Calculated properties

## GaAs in F4̄3m, O_i at the 90° As-core Shockley partial, Burgers vector 1/6⟨112⟩, line along ⟨110⟩, glide plane (111), core structure: glide set, with the double-period reconstruction, one defect per 16.0 Å of line
r2SCAN results
distance from O to its nearest atom (in the bulk, charge 0): 1.75 Å
Löwdin charge of O (in the bulk, charge 0): -0.73 e
relaxation volume (in the bulk, charge 0): 13.2 Å³

## GaP in F-43m, O on P's site at the Ga core of the 30° Shockley partial, Burgers vector 1/6⟨112⟩, line along ⟨110⟩, glide plane (111), core structure: glide set, with its core atoms paired along the line, one defect per 15.4 Å of line
r2SCAN results
distance from O to its nearest atom (in the bulk, charge +1): 2.02 Å
Löwdin charge of O (in the bulk, charge +1): -0.67 e

## ZnS in F4̄3m, O_S substitutional defect at a 30° Shockley partial with S core, Burgers vector 1/6⟨112⟩, line along ⟨110⟩, glide plane (111), core structure: glide set, unreconstructed, one defect per 15.2 Å of line
r2SCAN results
distance from O to its nearest atom (in the bulk, charge 0): 2.05 Å
Löwdin charge of O (in the bulk, charge 0): -1.24 e
relaxation volume (in the bulk, charge 0): -19.0 Å³

## AlAs in F4̄3m, O_As substitutional defect at a 30° Shockley partial with As core, Burgers vector 1/6⟨112⟩, line along ⟨110⟩, glide plane (111), core structure: glide set, with its core atoms paired along the line, one defect per 16.1 Å of line
r2SCAN results
distance from O to its nearest atom (at the core, charge -1): 1.87 Å
Löwdin charge of O (at the core, charge -1): -0.81 e
distance of its best site from the core's centre (charge -1): 1.1 Å
excess Voronoi volume of its best site in the clean core (charge -1): 4.8 %